Simulation summary

Zr$_8$Y$_2$O$_{19}$ in P$\bar{4}$m2 by r²SCAN shifted to the HSE06 gap => direct absorption edge (α = 1 μm⁻¹) 4.70 eV, theoretical onset energy in excess of the band gap E$_g$ 1.03 eV, direct absorption edge (α = 10 μm⁻¹) 5.53 eV, absorption coefficient at 589 nm from direct transitions 0.00 per μm, ideal solar conversion efficiency of a 0.5 micron thick PV cell without phonon-assisted absorption 0.0 %
KNaPaCl6 in P-31c by r²SCAN+rVV10 shifted to the HSE06 gap => direct absorption edge (α = 1 μm⁻¹) 4.90 eV, theoretical onset energy in excess of the band gap E$_g$ 1.42 eV, direct absorption edge (α = 10 μm⁻¹) 5.06 eV, absorption coefficient at 589 nm from direct transitions 0.00 per μm, ideal solar conversion efficiency of a 0.5 micron thick PV cell without phonon-assisted absorption 0.1 %
ScInMo2O8 in P-3m1 by r²SCAN+U shifted to the HSE06 gap => direct absorption edge (α = 1 μm⁻¹) 3.77 eV, theoretical onset energy in excess of the band gap E$_g$ 0.04 eV, direct absorption edge (α = 10 μm⁻¹) 4.16 eV, absorption coefficient at 589 nm from direct transitions 0.00 per μm, ideal solar conversion efficiency of a 0.5 micron thick PV cell without phonon-assisted absorption 0.3 %
K$_2$Si$_2$O$_5$ in Cc by r²SCAN shifted to the HSE06 gap => direct absorption edge (α = 1 μm⁻¹) 6.48 eV, theoretical onset energy in excess of the band gap E$_g$ 0.32 eV, direct absorption edge (α = 10 μm⁻¹) 8.13 eV, absorption coefficient at 589 nm from direct transitions 0.00 per μm, ideal solar conversion efficiency of a 0.5 micron thick PV cell without phonon-assisted absorption 0.0 %
TlK$_3$Cs$_2$Cl$_6$ in C2/m by r²SCAN+rVV10 shifted to the HSE06 gap => direct absorption edge (α = 1 μm⁻¹) 5.29 eV, theoretical onset energy in excess of the band gap E$_g$ 0.07 eV, direct absorption edge (α = 10 μm⁻¹) 5.50 eV, absorption coefficient at 589 nm from direct transitions 0.00 per μm, ideal solar conversion efficiency of a 0.5 micron thick PV cell without phonon-assisted absorption 0.0 %
WRb$_2$O$_2$F$_4$ in C2/m by r²SCAN shifted to the HSE06 gap => direct absorption edge (α = 1 μm⁻¹) 4.28 eV, theoretical onset energy in excess of the band gap E$_g$ 0.09 eV, direct absorption edge (α = 10 μm⁻¹) 6.23 eV, absorption coefficient at 589 nm from direct transitions 0.00 per μm, ideal solar conversion efficiency of a 0.5 micron thick PV cell without phonon-assisted absorption 0.0 %
PtTl$_2$Te$_3$O$_{12}$ in R$\bar{3}$m by r²SCAN shifted to the HSE06 gap => direct absorption edge (α = 1 μm⁻¹) 3.40 eV, theoretical onset energy in excess of the band gap E$_g$ 0.36 eV, direct absorption edge (α = 10 μm⁻¹) 3.73 eV, absorption coefficient at 589 nm from direct transitions 0.00 per μm, ideal solar conversion efficiency of a 0.5 micron thick PV cell without phonon-assisted absorption 1.9 %
C$_{10}$H$_8$BrNO$_3$ in P2$_1$ by r²SCAN+rVV10 shifted to the HSE06 gap => direct absorption edge (α = 1 μm⁻¹) 3.87 eV, theoretical onset energy in excess of the band gap E$_g$ 0.10 eV, direct absorption edge (α = 10 μm⁻¹) 4.08 eV, absorption coefficient at 589 nm from direct transitions 0.00 per μm, ideal solar conversion efficiency of a 0.5 micron thick PV cell without phonon-assisted absorption 0.1 %
K2NaNpF6 in P21/c by r²SCAN shifted to the HSE06 gap => direct absorption edge (α = 1 μm⁻¹) 4.43 eV, theoretical onset energy in excess of the band gap E$_g$ 1.56 eV, direct absorption edge (α = 10 μm⁻¹) 4.87 eV, absorption coefficient at 589 nm from direct transitions 0.00 per μm, ideal solar conversion efficiency of a 0.5 micron thick PV cell without phonon-assisted absorption 0.9 %
Na$_2$HAsO$_4$ in P2$_1$ by r²SCAN shifted to the HSE06 gap => direct absorption edge (α = 1 μm⁻¹) 6.05 eV, theoretical onset energy in excess of the band gap E$_g$ 0.39 eV, direct absorption edge (α = 10 μm⁻¹) 6.68 eV, absorption coefficient at 589 nm from direct transitions 0.00 per μm, ideal solar conversion efficiency of a 0.5 micron thick PV cell without phonon-assisted absorption 0.0 %
TiLaSiO$_5$ in C2/c by r²SCAN+U shifted to the HSE06 gap => direct absorption edge (α = 1 μm⁻¹) 3.85 eV, theoretical onset energy in excess of the band gap E$_g$ 0.84 eV, direct absorption edge (α = 10 μm⁻¹) 4.09 eV, absorption coefficient at 589 nm from direct transitions 0.00 per μm, ideal solar conversion efficiency of a 0.5 micron thick PV cell without phonon-assisted absorption 1.0 %
Na$_7$O$_2$I$_3$ in I4/mmm by r²SCAN shifted to the HSE06 gap => direct absorption edge (α = 1 μm⁻¹) 3.61 eV, theoretical onset energy in excess of the band gap E$_g$ 0.06 eV, direct absorption edge (α = 10 μm⁻¹) 5.09 eV, absorption coefficient at 589 nm from direct transitions 0.00 per μm, ideal solar conversion efficiency of a 0.5 micron thick PV cell without phonon-assisted absorption 0.8 %
YbCl$_2$ in Pbca by r²SCAN shifted to the HSE06 gap => direct absorption edge (α = 1 μm⁻¹) 3.84 eV, theoretical onset energy in excess of the band gap E$_g$ 0.30 eV, direct absorption edge (α = 10 μm⁻¹) 3.93 eV, absorption coefficient at 589 nm from direct transitions 0.00 per μm, ideal solar conversion efficiency of a 0.5 micron thick PV cell without phonon-assisted absorption 0.3 %
SiH2Se in Pnna by r²SCAN+rVV10 shifted to the HSE06 gap => direct absorption edge (α = 1 μm⁻¹) 4.25 eV, theoretical onset energy in excess of the band gap E$_g$ 0.30 eV, direct absorption edge (α = 10 μm⁻¹) 4.67 eV, absorption coefficient at 589 nm from direct transitions 0.00 per μm, ideal solar conversion efficiency of a 0.5 micron thick PV cell without phonon-assisted absorption 0.0 %
Ag$_2$NaCsI$_4$ in I222 by r²SCAN+rVV10 shifted to the HSE06 gap => direct absorption edge (α = 1 μm⁻¹) 3.96 eV, theoretical onset energy in excess of the band gap E$_g$ 0.86 eV, direct absorption edge (α = 10 μm⁻¹) 4.15 eV, absorption coefficient at 589 nm from direct transitions 0.00 per μm, ideal solar conversion efficiency of a 0.5 micron thick PV cell without phonon-assisted absorption 0.0 %
C$_{12}$H$_{13}$NO$_8$ in P$\bar{1}$ by r²SCAN+rVV10 shifted to the HSE06 gap => direct absorption edge (α = 1 μm⁻¹) 4.35 eV, theoretical onset energy in excess of the band gap E$_g$ 0.03 eV, direct absorption edge (α = 10 μm⁻¹) 4.43 eV, absorption coefficient at 589 nm from direct transitions 0.00 per μm, ideal solar conversion efficiency of a 0.5 micron thick PV cell without phonon-assisted absorption 0.0 %
MgCuNa$_2$Br$_5$ in Cmc2$_1$ by r²SCAN+rVV10 shifted to the HSE06 gap => direct absorption edge (α = 1 μm⁻¹) 3.87 eV, theoretical onset energy in excess of the band gap E$_g$ 0.52 eV, direct absorption edge (α = 10 μm⁻¹) 5.47 eV, absorption coefficient at 589 nm from direct transitions 0.00 per μm, ideal solar conversion efficiency of a 0.5 micron thick PV cell without phonon-assisted absorption 0.8 %
GdLiBr$_4$ in I4$_1$/a by r²SCAN+rVV10 shifted to the HSE06 gap => direct absorption edge (α = 1 μm⁻¹) 4.73 eV, theoretical onset energy in excess of the band gap E$_g$ 0.12 eV, direct absorption edge (α = 10 μm⁻¹) 4.87 eV, absorption coefficient at 589 nm from direct transitions 0.00 per μm, ideal solar conversion efficiency of a 0.5 micron thick PV cell without phonon-assisted absorption 0.0 %
TbSmK$_2$O$_4$ in P2/m by r²SCAN shifted to the HSE06 gap (remark: 4f levels left out) => direct absorption edge (α = 1 μm⁻¹) 5.48 eV, theoretical onset energy in excess of the band gap E$_g$ 0.15 eV, direct absorption edge (α = 10 μm⁻¹) 5.68 eV, absorption coefficient at 589 nm from direct transitions 0.00 per μm, ideal solar conversion efficiency of a 0.5 micron thick PV cell without phonon-assisted absorption 0.0 %
BiCoO(PO4) in P21/c by r²SCAN+U shifted to the HSE06 gap => direct absorption edge (α = 1 μm⁻¹) 4.65 eV, theoretical onset energy in excess of the band gap E$_g$ 0.07 eV, direct absorption edge (α = 10 μm⁻¹) 5.40 eV, absorption coefficient at 589 nm from direct transitions 0.00 per μm, ideal solar conversion efficiency of a 0.5 micron thick PV cell without phonon-assisted absorption 0.0 %
AlLaTeO$_6$ in P$\bar{3}$1c by r²SCAN shifted to the HSE06 gap => direct absorption edge (α = 1 μm⁻¹) 6.01 eV, theoretical onset energy in excess of the band gap E$_g$ 0.38 eV, direct absorption edge (α = 10 μm⁻¹) 6.26 eV, absorption coefficient at 589 nm from direct transitions 0.00 per μm, ideal solar conversion efficiency of a 0.5 micron thick PV cell without phonon-assisted absorption 0.0 %
InF$_4$ in C2/m by r²SCAN+rVV10 shifted to the HSE06 gap => direct absorption edge (α = 1 μm⁻¹) 7.25 eV, theoretical onset energy in excess of the band gap E$_g$ 0.74 eV, direct absorption edge (α = 10 μm⁻¹) 7.39 eV, absorption coefficient at 589 nm from direct transitions 0.00 per μm, ideal solar conversion efficiency of a 0.5 micron thick PV cell without phonon-assisted absorption 0.0 %
AcHAt$_2$ in R3m by r²SCAN shifted to the HSE06 gap with spin–orbit coupling => direct absorption edge (α = 1 μm⁻¹) 3.29 eV, theoretical onset energy in excess of the band gap E$_g$ 0.12 eV, direct absorption edge (α = 10 μm⁻¹) 3.48 eV, absorption coefficient at 589 nm from direct transitions 0.00 per μm, ideal solar conversion efficiency of a 0.5 micron thick PV cell without phonon-assisted absorption 2.4 %
Tl$_2$CsSb$_2$Cl$_9$ in P$\bar{3}$m1 by r²SCAN+rVV10 shifted to the HSE06 gap => direct absorption edge (α = 1 μm⁻¹) 2.89 eV, theoretical onset energy in excess of the band gap E$_g$ 0.22 eV, direct absorption edge (α = 10 μm⁻¹) 3.10 eV, absorption coefficient at 589 nm from direct transitions 0.00 per μm, ideal solar conversion efficiency of a 0.5 micron thick PV cell without phonon-assisted absorption 5.3 %